First-principles data

Q: What does ωB97M-V/SMD//B3LYP-D4 with no outer waters give for [WO(C₆H₄O₂)(C₆H₅O₂)₂] in water (distorted octahedral, singlet, ligand bound by 4 phenolic O and 1 phenolic OH, protonated at coordinated phenolic O and phenolic O; ligand, in any protonation state: catecholate)?
A: The lowest Wiberg bond order from W to the ligand's phenolic O is 0.66, the highest Wiberg bond order from W to the ligand's phenolic O is 0.86, the Wiberg bond order from W to the ligand's phenolic OH is 0.17 and the WBI(W–O_oxo) is 1.79.